DFT results

| Formula | Space group | Theory | Result |
|---|---|---|---|
| LiAgCaBr$_{4}$ | Imma | r2SCAN+rVV10 | V$_{zz}$ at the Li nucleus 0.039 ×10²¹ V/m²; (V$_{xx}$ − V$_{yy}$)/V$_{zz}$ at the Li site 0.22; modulus of the lithium nuclear quadrupole coupling e²Qq/h 0.038 MHz; highest nuclear quadrupole resonance frequency of lithium 0.019 MHz; V$_{zz}$ at the Ag nucleus -5.93 ×10²¹ V/m²; (V$_{xx}$ − V$_{yy}$)/V$_{zz}$ at the Ag site 0.40 |
| Na2PdCl5 | Cmcm | r2SCAN+rVV10 | CIELAB lightness L* 60; CIE 1976 a* coordinate 2; CIELAB b* 19; CIELAB chroma C* 20 |
| WFeP$_{8}$ | P-31c | DFT (r2SCAN) | optical reflectivity R at 450 nm 48 %; optical reflectivity R at 550 nm 46 %; optical reflectivity R at 633 nm 46 %; optical reflectivity R at 650 nm 46 % |
| CrWO4 | P21/c | r2SCAN+U | average volume per atom 11 Å3/atom |